Calculated properties

YV2Sn2 [I4/mmm, tetragonal] / r²SCAN / E_form -0.22 eV/atom
VMnIn [I4mm, tetragonal] / LDA / E_form 0.05 eV/atom
NbZn2Al [P4/mmm] / RPA@r2SCAN / E_form -0.30 eV/atom
Er2BiN2 [I4/mmm] / SevenNet-l3i5 (machine-learned potential) / E_form -0.89 eV/atom
SrGaTaSe5 [C2/c] / r2SCAN+D3(BJ) / E_form -1.09 eV/atom
VPtGa [P-62m, hexagonal] / LAK (remark: doubtful: it includes the strain energy of another functional's geometry) / E_form -0.49 eV/atom
Cu6Zn2N [Fm-3m, cubic] / r2SCAN+rVV10 / E_form 0.13 eV/atom
PtInF6 [C2/m] / LDA (remark: doubtful: it includes the strain energy of another functional's geometry) / E_form -1.87 eV/atom